Simulation summary

W₂MoTe₂S₄ [P6̄m2] | r2SCAN+rVV10 | tellurium electric field gradient (V_zz): -19.2 ×10²¹ V/m² | η of the EFG at Te: 0.00
YMg₂Au₂Zn₂ [R3̄m] | DFT (r2SCAN) | yttrium electric field gradient (V_zz): -0.41 ×10²¹ V/m² | η of the EFG at Y: 0.00 | magnesium electric field gradient (V_zz): -0.32 ×10²¹ V/m² | η of the EFG at Mg: 0.00 | Mg quadrupolar coupling constant C_Q (absolute value): 1.54 MHz | highest pure quadrupole resonance frequency of magnesium: 0.461 MHz
Li₄CaB₁₀O₁₆(OH)₄ [Pnc2] | DFT (r2SCAN) | calcium electric field gradient (V_zz): -3.58 ×10²¹ V/m² | η of the EFG at Ca: 0.24 | Ca quadrupolar coupling constant C_Q (absolute value): 3.53 MHz | highest pure quadrupole resonance frequency of calcium: 0.752 MHz
NaEuP₂S₆ [P1̄] | DFT (r2SCAN) | sodium electric field gradient (V_zz): 0.83 ×10²¹ V/m² | η of the EFG at Na: 0.64 | Na quadrupolar coupling constant C_Q (absolute value): 2.08 MHz | highest pure quadrupole resonance frequency of sodium: 1.11 MHz
NaInCl₂F₂ [P2/c] | DFT (r2SCAN) | sodium electric field gradient (V_zz): 1.11 ×10²¹ V/m² | η of the EFG at Na: 0.79 | Na quadrupolar coupling constant C_Q (absolute value): 2.80 MHz | highest pure quadrupole resonance frequency of sodium: 1.54 MHz | indium electric field gradient (V_zz): 3.58 ×10²¹ V/m² | η of the EFG at In: 0.93
Ca₃Au₃Ga₂ [Cmcm] | DFT (r2SCAN) | gallium electric field gradient (V_zz): 6.52 ×10²¹ V/m² | η of the EFG at Ga: 0.24 | Ga quadrupolar coupling constant C_Q (absolute value): 27.0 MHz | highest pure quadrupole resonance frequency of gallium: 13.6 MHz
La₂TcO₅ [I4/m] | DFT (r2SCAN) | lanthanum electric field gradient (V_zz): -4.94 ×10²¹ V/m² | η of the EFG at La: 0.69 | La quadrupolar coupling constant C_Q (absolute value): 24.6 MHz | highest pure quadrupole resonance frequency of lanthanum: 5.00 MHz | technetium electric field gradient (V_zz): 19.2 ×10²¹ V/m² | η of the EFG at Tc: 0.00
C8H8N8S2Zn [P-1] | r2SCAN+rVV10 | zinc electric field gradient (V_zz): -2.53 ×10²¹ V/m² | η of the EFG at Zn: 0.59 | Zn quadrupolar coupling constant C_Q (absolute value): 7.46 MHz | highest pure quadrupole resonance frequency of zinc: 2.11 MHz